compound; space group; functional; result
ScAg4; I4/mmm, #139; DFT-r2SCAN; "average Bader charge of Sc 1.58 e; average Bader charge of Ag -0.40 e"
DyNi4Si; Cmmm, #65; DFT-r2SCAN; resistivity–mean free path product along the worst axis 15.0 ×10⁻¹⁶ Ω m²